Calculated properties

Within r2SCAN+rVV10, Tl2TbHoSe4 [P2/m] is found to have a heat of formation of -1.61 eV/atom.
Within r2SCAN, Sb4O5Br2 [P2_1/c] is found to have an E_above_hull of 0.0 meV atom⁻¹, an atomization energy per atom of 3.73 eV/atom, a density of 5.18 g/cc and a formation enthalpy with spin-orbit coupling of -1.257 eV/atom.
AgMgPO4 [P-1] was studied in r2SCAN, where its heat of formation equals -2.24 eV/atom.
Zr2CuAs3 [P-4m2] was studied in r2SCAN, where its size of the Cu NMR quadrupolar coupling CQ equals 29.4 MHz and its highest nuclear quadrupole resonance frequency of copper equals 14.7 MHz.
Within r2SCAN+rVV10, Cs2SrPa2S7 [I4/mmm] is found to have a heat of formation of -1.87 eV/atom.
Within r2SCAN, BaPt4Sn4 [P42/n] is found to have a heat of formation of -0.68 eV/atom.
Within r2SCAN+rVV10 shifted to the HSE06 gap, FrRb2PtO2 [Pnnm] is found to have a calculated absorption onset relative to the band gap of 0.07 eV, a photon energy hν at the 10 per micron onset of direct absorption of 1.79 eV, an α at 589 nm (direct transitions only) of 0.44 per μm and a maximum theoretical PV efficiency for a 0.5-micrometer-thick absorber (direct absorption only) of 10.4 %.
Within r2SCAN, Zn2MnPd2O8 [C2/m] is found to have an electron occupation of the 2p subshell per oxygen atom of 5.0 and a centroid of the occupied O 2p PDOS (E_VBM = 0) of -3.54 eV.
BaGdAgS3 [Cmcm] was studied in r2SCAN+rVV10 shifted to the HSE06 gap, where its static refractive index n(0) equals 2.44, its electronic dielectric constant equals 5.97, its n(589 nm) equals 2.59, its birefringence in the long-wavelength limit equals 0.064, its Δn at 589 nm equals 0.079 and its photon energy hν at the 1 per micron onset of direct absorption equals 3.03 eV.
Y5Cu2In [I4/mcm] was studied in r2SCAN, where its electron occupation of the 4d subshell per yttrium atom equals 2.1, its yttrium 4d band centre (filled states only, Fermi level at zero) equals -1.44 eV, its electron occupation of the 3d subshell per copper atom equals 9.7, its copper 3d band centre (filled states only, Fermi level at zero) equals -3.29 eV, its electron occupation of the 5s subshell per indium atom equals 1.2 and its indium 5s band centre (filled states only, Fermi level at zero) equals -5.69 eV.
CaIrGe [Pnma] was studied in r2SCAN, where its EFG tensor eigenvalue Vzz for Ca equals -1.09 ×10²¹ V/m², its EFG asymmetry parameter η at the Ca site equals 0.74, its size of the Ca NMR quadrupolar coupling CQ equals 1.07 MHz, its highest nuclear quadrupole resonance frequency of calcium equals 0.216 MHz, its EFG tensor eigenvalue Vzz for Ge equals 5.34 ×10²¹ V/m² and its EFG asymmetry parameter η at the Ge site equals 0.41.
Within r2SCAN, AgAlP2S6 [Fdd2] is found to have a second-order elastic constant C44 of 21.6 GPa, a second-order elastic constant C55 of 8.0 GPa and a second-order elastic constant C66 of 20.1 GPa.
Within r2SCAN, ScPdPtCu [F-43m] is found to have a heat of formation of -0.76 eV/atom.
Ni2ZrTe3 [C2/m] was studied in r2SCAN, where its electron occupation of the 3d subshell per nickel atom equals 8.9, its nickel 3d band centre (filled states only, Fermi level at zero) equals -1.86 eV, its electron occupation of the 4d subshell per zirconium atom equals 3.1, its zirconium 4d band centre (filled states only, Fermi level at zero) equals -2.62 eV, its electron occupation of the 5s subshell per tellurium atom equals 1.8 and its tellurium 5s band centre (filled states only, Fermi level at zero) equals -11.66 eV.
Within r2SCAN, BaCuPu2N4 [Cmcm] is found to have a Ba 5d projected DOS at the Fermi level (states/eV per Ba atom) of 0.039, a Cu 3d projected DOS at the Fermi level (states/eV per Cu atom) of 0.038, a Pu 6d projected DOS at the Fermi level (states/eV per Pu atom) of 0.028, a Pu 5f projected DOS at the Fermi level (states/eV per Pu atom) of 0.54 and a N 2p projected DOS at the Fermi level (states/eV per N atom) of 0.054.
La2Ni4AuGe3 [P-4m2] was studied in r2SCAN, where its electron occupation of the 5d subshell per gold atom equals 9.6, its gold 5d band centre (filled states only, Fermi level at zero) equals -5.11 eV, its electron occupation of the 4s subshell per germanium atom equals 1.4, its germanium 4s band centre (filled states only, Fermi level at zero) equals -8.92 eV, its electron occupation of the 4p subshell per germanium atom equals 3.1 and its germanium 4p band centre (filled states only, Fermi level at zero) equals -3.12 eV.
Within HSE06, Sr9Cr5O18 [Cmc21] is found to have a calculated Eg^dir of 2.12 eV.
NiCo4VS8 [R3m] was studied in r2SCAN shifted to the HSE06 gap, where its calculated absorption onset relative to the band gap equals 0.20 eV, its photon energy hν at the 10 per micron onset of direct absorption equals 0.92 eV, its α at 589 nm (direct transitions only) equals 49 per μm and its maximum theoretical PV efficiency for a 0.5-micrometer-thick absorber (direct absorption only) equals 14.6 %.
Sn2P2Se6 [P21/c] was studied in r2SCAN+rVV10, where its second-order elastic constant C44 equals 23.3 GPa, its second-order elastic constant C55 equals 19.1 GPa, its second-order elastic constant C66 equals 16.1 GPa, its second-order elastic constant C15 equals -4.7 GPa, its second-order elastic constant C25 equals -1.9 GPa and its second-order elastic constant C35 equals 4.8 GPa.
Pd2Cu3Au3 [Immm] was studied in r2SCAN, where its calculated E_gap with SO coupling equals 0.00 eV.
Within r2SCAN, ScTi2Zn6 [P6/mmm] is found to have a D(EF) of 0.53 per eV per atom.
Within r2SCAN+U, inverse spinel CuFe2O4 [Imma] is found to have an EFG tensor eigenvalue Vzz for Cu of -18.5 ×10²¹ V/m², an EFG asymmetry parameter η at the Cu site of 0.04, a size of the Cu NMR quadrupolar coupling CQ of 98.5 MHz and a highest nuclear quadrupole resonance frequency of copper of 49.3 MHz.
Within r2SCAN, ScPuO4 [R-3m] is found to have a mean atomic volume of 11.6 Å³ per atom.
Within r2SCAN, Fr2TeO2F4 [C2/m] is found to have a B/G of 2.23, a compressional wave velocity of 2.41 km/s, a transverse acoustic velocity of 1.27 km/s, an average elastic wave velocity vm of 1.42 km/s, a θD of 155 K and a glass limit of κ_lat of 0.37 W/m·K.
Ti3CoIr2 [P4/mmm] was studied in r2SCAN, where its D(EF) equals 0.69 per eV per atom.
Ti5Zn2In [I4/mmm] was studied in r2SCAN, where its magnetization M equals 0.00 μ_B/atom.
Within r2SCAN+U shifted to the HSE06 gap, BaMo6O10 [Pnma] is found to have a static refractive index n(0) of 3.13, an electronic dielectric constant of 9.82, a n(589 nm) of 3.29, a birefringence in the long-wavelength limit of 0.402, a Δn at 589 nm of 0.226 and a photon energy hν at the 1 per micron onset of direct absorption of 1.03 eV.
Within r2SCAN, Ba2AuZnGe2 [P-6m2] is found to have a mean atomic volume of 28.1 Å³ per atom.
KEuVSe4 [P21/m] was studied in r2SCAN+rVV10, where its centroid of the occupied V 3d PDOS (E_VBM = 0) equals -3.19 eV, its electron occupation of the 4p subshell per selenium atom equals 4.6 and its centroid of the occupied Se 4p PDOS (E_VBM = 0) equals -2.97 eV.
Within r2SCAN, BaPt(BO3)2 [R-3] is found to have a B/G of 2.98, a compressional wave velocity of 5.39 km/s, a transverse acoustic velocity of 2.59 km/s, an average elastic wave velocity vm of 2.91 km/s, a θD of 374 K and a glass limit of κ_lat of 1.1 W/m·K.
Within r2SCAN+rVV10, Rb2Gd2Te3S [P3m1] is found to have an electron occupation of the 4p subshell per rubidium atom of 6.0, a centroid of the occupied Rb 4p PDOS (E_VBM = 0) of -11.31 eV, an electron occupation of the 5d subshell per gadolinium atom of 1.8, an electron occupation of the 4f subshell per gadolinium atom of 7.1, a centroid of the occupied Gd 4f PDOS (E_VBM = 0) of -5.11 eV and an electron occupation of the 5s subshell per tellurium atom of 1.7.
BiCdPuO6 [P-31c] was studied in r2SCAN+U, where its mean atomic volume equals 14.6 Å³ per atom.